DFT results

CoCp(CO)2 adsorbed on bare TiN(111), ending in Ti, coverage 1.08 per nm², intact; rev-vdW-DF2 (remark: partly dissociated, with a bond stretched by over 18%); shortest interfacial Co-Ti bond, adsorbate Co to substrate Ti 2.47 Å